Compound & Case & Functional & Remark & Result \\
\hline
Cl-covered Si(110) & reaction GeH4(g) + Cl* → GeH3* + HCl(g) (exchange with a surface group; the two bonds swap partners) at a surface Si atom, 1.25 nm² slab cell & RPBE//r2SCAN+rVV10 & not checked against measurements; includes the strain of a crowded layer & energy of adsorption before reaction, with negative values for bound states 0.08 eV; reaction energy ΔE, separated reactants → separated products 0.71 eV; reaction energy ΔE, separated reactants → adsorbed products (before desorption) 3.87 eV \\
SiO2(101) surface (α-cristobalite) bearing 4.9 OH/nm² as single silanols & reaction Al-O-H* + Hf(NMe2)4 → Al-O-Hf(NMe2)3* + HNMe2 (next cycle's ligand exchange; following O-H* + AlMe3 → O-AlMe2* + CH4 and then O-AlMe2* + H2O → O-AlMe(OH)* + CH4 and then O-AlMe(OH)* + H2O → O-Al(OH)2* + CH4; the grafted Al is bonded to one O and one OH of the surface), 1.63 nm² slab cell & rev-vdW-DF2//r2SCAN+rVV10 & not checked against measurements & energy of adsorption before reaction, with negative values for bound states -1.90 eV; reaction energy ΔE, separated reactants → separated products, at the most favorable site found -1.65 eV \\